Simulation summary

## tetragonal MgCaSb (No. 139), Sc-for-Ca substitution (Sc(Ca)), site fraction 1/18
r2SCAN+SOC results
remark: doubtful: it includes the strain energy of another functional's geometry
substitution energy: 0.59 eV

## orthorhombic ordered K0.2Na0.8I (No. 71), neutral K on the Na site (K(Na)) (site 1 of 2), 30-atom supercell, elemental reference states
vdW-DF-cx results
remark: doubtful: it includes the strain energy of another functional's geometry
formation enthalpy: -0.35 eV

## Mg2Cd4Se3Te3 (Cm), neutral Se vacancy (site 2 of 3), 36-atom cell, from the pure elements
WC results
remark: doubtful: it includes the strain energy of another functional's geometry
formation enthalpy: 3.31 eV

## tetragonal Cd4OF6 (No. 137)
HLE16 results
computed widest band gap in the vicinity of the Fermi level: 3.732 eV
computed occupied-unoccupied gap: 3.732 eV

## rhombohedral ordered IrBiTe0.75S0.25 (No. 146)
r²SCAN results
enthalpy of mixing ΔH_mix from the P213 end members IrBiTe and IrBiS: 41.87 meV atom⁻¹

## cubic CuRuYLa(110) surface (No. 216), 7.3 Å thick film
r²SCAN results
workfunction: 3.17 eV

## monoclinic Zn2Ca3Si4(010) surface (No. 12), 6.1 Å thick film
GGA-PBEsol results
remark: doubtful: the cell's symmetry or starting geometry may have kept it from a lower structure
workfunction: 3.80 eV

## monoclinic Al3Ga3P4Sb2 (No. 8), neutral Sb on the P site (Sb(P)) (site 3 of 4), periodic cell with 36 atoms
r²SCAN results
mean outward displacement of first-shell atoms from the defect site: 0.194 Å
largest atomic shift in the host crystal: 0.214 Å

## monoclinic Mo2Sm2C3 (No. 12)
r²SCAN results
computed energy band gap: 0.00 eV

## trigonal In3Rh2Hf3 (No. 157), Zn-for-In substitution (Zn(In)), site fraction 1/18
PET-MAD-S 1.6 (machine-learned potential) results
substitution energy: 0.19 eV

## MnScSi, (100)-oriented film, ~8 Å thick, indexed on the ordered crystal's axes, outermost Mn replaced by Cr
SOGGA results
net spin moment: 0.77 μ_B/atom

## PdLaGe2Si, (100)-oriented film, ~11 Å thick, indexed on the ordered crystal's axes, outermost La replaced by Pr
GGA-PBEsol results
mean NN distance: 2.569 Å
thickness between the outermost atoms: 9.130 Å
minimum distance d_min from a substitution site to any atom in the rest of the slab: 3.015 Å

## tetragonal InSc2N3(100) surface (No. 129), 9.6 Å thick film
HSE results
EA: 3.10 eV

## monoclinic Cd2BaRb2Se2S2 (No. 8)
WC results
remark: doubtful: it includes the strain energy of another functional's geometry
formation enthalpy: -1.15 eV atom⁻¹

## rhombohedral ordered In0.5Ga0.5O(11-20) surface (No. 166), 4.5 Å thick film
HISS results
remark: doubtful
computed Eg^dir: 0.218 eV

## hexagonal Al5Nb12SiC6 (No. 189)
GGA-PBEsol results
formation enthalpy: -0.61 eV atom⁻¹